* homogeneous gas reaction in which RhF$_{6}$ and Al(C$_{2}$H$_{5}$)$_{3}$ swap ligands to yield Rh(C$_{2}$H$_{5}$)F$_{5}$ and Al(C$_{2}$H$_{5}$)$_{2}$F: ωB97M-V//ωB97X-D3(BJ) (remark: not checked against measurements; a species has a lower, rearranged form; a species is a high-lying quartet, not what would really form) reaction enthalpy at 298 K -352.2 kJ/mol, Gibbs energy of reaction at 100 °C and 1 bar -369.6 kJ/mol, Gibbs energy of reaction at 200 °C and 1 bar -374.3 kJ/mol, Gibbs energy of reaction at 300 °C and 1 bar -379.2 kJ/mol, Gibbs energy of reaction at 400 °C and 1 bar -384.1 kJ/mol
* gas-phase reaction Mo(MeCp)(CO)(NO) + SiH3NHSiH3 → MoH(N(SiH3)2)(MeCp)(CO)(NO), second reactant: a molecular model of an imide bridge; surface modeled: silicon nitride: PW6B95-D3(BJ)//ωB97X-D3(BJ) (remark: not checked against measurements; the path may end in a higher isomer of the product) reaction enthalpy at 298 K -88.0 kJ/mol
* gas-phase protolysis Pt(CH3)3Cp + CH3C(O)OH → Pt(CH3C(O)O)(CH3)2Cp + CH4: r²SCAN-D4//ωB97X-D3(BJ) (remark: the same calculation in ωB97M-V missed its lab check on transition metals' reaction enthalpies) reaction enthalpy at 298 K -27.8 kJ/mol
* protolytic elimination of HCl from Sn(OH)$_{3}$Cl + H$_{2}$O to form Sn(OH)$_{4}$ in the gas phase: r²SCAN-D4//ωB97X-D3(BJ) reaction enthalpy at 298 K 56.7 kJ/mol
* gas-phase ligand exchange Sc(Me-amd)Cp2 + AlCl3 → Sc(Me-amd)CpCl + AlCpCl2, Me-amd: N,N'-dimethylacetamidinate: r²SCAN-D4//ωB97X-D3(BJ) (remark: not checked against measurements) reaction enthalpy at 298 K 21.0 kJ/mol
* gas-phase abstraction Ru(PhEt)(chd) + F → Ru(cyclo[C(CH2CH2)CHCHCHCHCH])(chd) + HF, PhEt: ethylbenzene, chd: 1,3-cyclohexadiene: PW6B95-D3(BJ)//ωB97X-D3(BJ) (remark: the same calculation in ωB97M-V missed its lab check on transition metals' reaction enthalpies) reaction enthalpy at 298 K -139.8 kJ/mol
* homogeneous gas reaction in which RhF$_{6}$ and Ga(CH$_{3}$)$_{3}$ swap ligands to yield Rh(CH$_{3}$)F$_{5}$ and Ga(CH$_{3}$)$_{2}$F: r²SCAN-D4//ωB97X-D3(BJ) (remark: not checked against measurements; a species has a lower, rearranged form; a species is a high-lying quartet, not what would really form) reaction enthalpy at 298 K -160.5 kJ/mol
* protolytic elimination of HI from SiH$_{2}$I$_{2}$ + CH$_{3}$CH(CH$_{3}$)OH to form SiH$_{2}$IOCH(CH$_{3}$)$_{2}$ in the gas phase: PW6B95-D3(BJ)//ωB97X-D3(BJ) reaction enthalpy at 298 K -26.3 kJ/mol
* the gas-phase silylation IrCl(CO)3 + SiHCl3 → Ir(SiCl3)(CO)3 + HCl: ωB97M-V//ωB97X-D3(BJ) (remark: not checked against measurements) reaction enthalpy at 298 K 13.8 kJ/mol, Gibbs energy of reaction at 100 °C and 1 bar 22.4 kJ/mol, Gibbs energy of reaction at 200 °C and 1 bar 25.2 kJ/mol, Gibbs energy of reaction at 300 °C and 1 bar 28.1 kJ/mol, Gibbs energy of reaction at 400 °C and 1 bar 30.9 kJ/mol
* the gas-phase protolysis Ti(CH3)Cl3 + N2H4 → Ti(NH2NH)Cl3 + CH4: ωB97M-V//ωB97X-D3(BJ) (remark: this method missed its lab check on transition metals' reaction enthalpies) reaction enthalpy at 298 K -151.7 kJ/mol, Gibbs energy of reaction at 100 °C and 1 bar -141.7 kJ/mol, Gibbs energy of reaction at 200 °C and 1 bar -138.9 kJ/mol, Gibbs energy of reaction at 300 °C and 1 bar -136.1 kJ/mol, Gibbs energy of reaction at 400 °C and 1 bar -133.2 kJ/mol
* the gas-phase protolysis Ru(CH3)Cp(CO)2 + HCl → Ru(CH3)Cl(CO)2 + CpH: ωB97M-V//ωB97X-D3(BJ) (remark: this method missed its lab check on transition metals' reaction enthalpies) reaction enthalpy at 298 K 124.8 kJ/mol, Gibbs energy of reaction at 100 °C and 1 bar 103.6 kJ/mol, Gibbs energy of reaction at 200 °C and 1 bar 98.1 kJ/mol, Gibbs energy of reaction at 300 °C and 1 bar 92.7 kJ/mol, Gibbs energy of reaction at 400 °C and 1 bar 87.5 kJ/mol
* the gas-phase protolysis Al(C2H5)(OH)2 + H2O → Al(OH)3 + C2H6: PBE0-D3(BJ)//ωB97X-D3(BJ) reaction enthalpy at 298 K -133.5 kJ/mol